Calculations on a neutral vacancy on the Sr sublattice in tetragonal SrNbO₃ (cell size N_atoms = 40) with TM yield an electronic density of states near the Fermi level (within about 0.4 eV) of 0.242 states/eV per atom.

Calculations on ZrPtNi₄ [F4̄3m, cubic] with EAM (force field) yield a Hill-averaged shear modulus GH of 70.02 GPa, a VRH Young's modulus of 187.1 GPa, a c11 of 266.1 GPa, a c12 of 152.6 GPa, a c44 of 80.61 GPa and a polycrystalline Poisson's ratio ν (Hill average) of 0.336.